Calculations on reacted N2H4 (split into 2 × NH2 (on Si)) on pristine p(2×2)-reconstructed Si(100) with buckled dimers (at a coverage of 0.85/nm²) with r²SCAN on r²SCAN+rVV10 geometries (remark: other products may be lower) yield a shift of the vacuum level by the adsorbate (relative to the adsorbate-free surface) of -0.57 eV.